First-principles data

[r2SCAN] AlGa₄Mg₂ in I4/mmm, No. 139: average interband contribution to Im(ε) in the 800–2500 nm range = 46
[r2SCAN+rVV10] Zn₂CuRhBa₄ in P6̄m2, No. 187: bulk modulus K = 19 GPa
[r2SCAN] Ir₃MgB in P6̄2m, No. 189: enthalpy of formation = -0.39 eV atom⁻¹
[r2SCAN shifted to the HSE06 gap] La₂SrS₂F₄ in I4/mmm, No. 139: no(589 nm) = 2.19, index of refraction along c at a wavelength of 589 nm = 2.06